Q: What does r2SCAN+SOC give for C₂SiTiW₂ (Amm2)?
A: The average DOS within approximately ±0.2 eV of the Fermi level is 0.600 states/eV per atom.

Q: What does PBEsol give for AuCuO₄Pb₂ (P4/mmm)?
A: The average DOS within approximately ±0.2 eV of the Fermi level is 0.462 states/eV per atom, the C11 is 172.3 GPa, the C12 is 50.58 GPa, the C13 is 53.51 GPa, the C33 is 113.4 GPa and the C44 is -18.91 GPa.